When V_O–H complex near the a-La₂O₃/a-SiO₂ interface (3.1 Å into the a-La₂O₃ from interface 1) is calculated with HISS (remark: one site in one model; the glass itself may hold the carrier; the same calculation in HSE06 missed its lab check), the transition level above valence band of amorphous La2O3 (+1/0) is 4.65 eV and the transition level above valence band of amorphous La2O3 (0/-1) is 4.94 eV.